DFT results

SiCl2OC(CH3)(CHC(CH3)(O)) adsorbed on Ni/Si-terminated NiSi(010) (axes b < a < c) / optB88-vdW//rev-vdW-DF2 (remark: the same calculation in rev-vdW-DF2 missed its lab check) / ΔE_form against gas-phase CH₄, H₂O, SiH₄, HCl and H₂ 0.14 eV
Al₂O₃/4H-SiC(0001) interface, O atom (bonded to 1 Si at 1.67 Å and 2 Al at 1.93 to 2.08 Å; 0.8 Å into the amorphous Al2O3 from the interface at the Si face (0001) of 4H-SiC) in a stack / PBEsol ΔSCF on HSE06 geometries (remark: atoms' shifts narrowly missed their lab check; one small model of the interface) / E_B − ⟨E_B⟩ for O 1s (average taken inside the amorphous Al₂O₃) -0.53 eV / O 1s BE shift due to initial-state effects, relative to the average BE inside the a-Al₂O₃ layer 0.03 eV / screening contribution to the O 1s binding energy shift relative to the average in the amorphous Al₂O₃ interior -0.56 eV
dehydrated a-SiO₂ (strained, exposed Si sites, 1.4 free OH nm⁻²), N atom (in C3H8N; bonded to 2 C, and to Si of the surface) of reacted Zr(NEtMe)4 (split into C9H24N3Zr (on O and Si) and C3H8N (on Si)), adsorption density 0.69 nm⁻² / PBEsol ΔSCF on r2SCAN+rVV10 geometries (remark: its lab check passed, but had no case like this; one small patch, and a learned potential made the glass; the surface is metastable, as it has a lower form; other products may be lower) / N 1s XPS binding energy referred to the vacuum level of the surface before adsorption and calibrated to a single measured peak 403.43 eV
an O vacancy with added 2 H near the interface of amorphous SiO2 on amorphous InGaZnO4 (model 2), 5.7 Å into the amorphous SiO2 from interface 2 / r²SCAN (remark: one site in one model; the passivant doesn't stay bonded at the defect; includes a wider rearrangement of the stack; an unsure charge correction; not checked against measurements) / passivation reaction energy referenced to H₂ molecules, with the Fermi level at mid-gap of amorphous InGaZnO₄ (negative = exothermic) -2.35 eV
EtOH adsorbed on bare monoclinic HfO2(001), coverage 0.95 per nm², reacted: split into C2H5O (on Hf) and H (on O), 1 O-H bond opened / r2SCAN+rVV10 (remark: the surface is metastable, as it has a lower form; other products may be lower) / reactive adsorption energy relative to the gas-phase molecule (negative = exothermic) -2.78 eV
gas-phase dissociative ionization e⁻ + MgCl(NEt2) → Mg(NEt2) + Cl⁺ + 2 e⁻ / ωB97M-V//ωB97X-D3(BJ) (remark: not checked against measurements) / 0 K thermochemical threshold energy 18.01 eV
amorphous InGaZnO_x (In/Ga/Zn molar ratio 1/1/2), O atom (bonded to 4 Zn; 3.44 Å from the defect) at interstitial H (charge -1; as H on metal; nearest metals Zn at 1.6 Å, Zn at 1.9 Å, Zn at 2.6 Å, Ga at 2.8 Å and Zn at 3.2 Å) / HSE06 on r2SCAN geometries (remark: such values missed their lab check; a learned potential made the glass; usually not the lowest form at this charge) / ¹⁷O quadrupolar coupling constant C_Q -2.35 MHz
Nb1 Re1 Si1 [No. 46], r2SCAN cell and atomic positions, with b > a > c / LAK / ⟨v_F⟩ 2.57 ×10⁵ m/s
beta-silicon nitride, silicon–oxygen defect pair (Si_N–O_N), minimum-energy configuration at every charge state / HSE (remark: the supercell may bias an open shell's anisotropy; not checked against measurements) / strain derivative of the defect formation energy, dE_f/dε, for biaxial tension in the (001) plane, q = -1, E_F at the VBM -165 meV/% / strain derivative of the defect formation energy for uniaxial stress along [100] (tensile strain positive), charge state -1, E_F at the VBM, minimum over defect orientations -111 meV/% / upper limit over orientations of the formation energy vs. tensile strain slope, uniaxial stress along [100], charge -1, Fermi energy at the valence band edge 30 meV/%
indium phosphide [No. 216], ordered C-for-P substitution (1 per 8 P sites), electrically neutral F4̄3m cell of In₈P₇C, tensile test along [111], fully relaxed apart from the imposed strain / r²SCAN / E_strain at tensile strain ε = 1% 0.8 meV per atom / E_strain at tensile strain ε = 2.5% 4.7 meV per atom / E_strain at tensile strain ε = 5% 18.6 meV per atom / E_strain at tensile strain ε = 7.5% 41.6 meV per atom / E_strain at tensile strain ε = 10% 73.0 meV per atom / E_strain at tensile strain ε = 12.5% 111.5 meV per atom
shorted FeCAP made of (001)-oriented Pca21 Hf₀.₅Zr₀.₅O₂ and Ni(110) electrodes, film thickness 8 cation planes, chemically ordered alloy, face-centered cubic nickel strained in-plane to match the film, atomically sharp interfaces, single-domain state, P measured from cubic fluorite / LDA on r2SCAN+rVV10 geometries (remark: the same calculation in HSE06 missed its lab check) / electron barrier height for polarization directed away from the interface 1.63 eV / electron injection barrier at the electrode to which the polarization points 2.14 eV / E_F − E_V at the interface that the polarisation points away from 2.37 eV / hole Schottky barrier height with polarization pointing toward the interface 1.86 eV
the gas-phase dissociative electron attachment e⁻ + TeOCl2 → TeOCl⁻ + Cl / CCSD(T)//ωB97X-D3(BJ) (remark: not checked against measurements; a ground state's spin is unsure) / 0 K thermochemical threshold energy 0.40 eV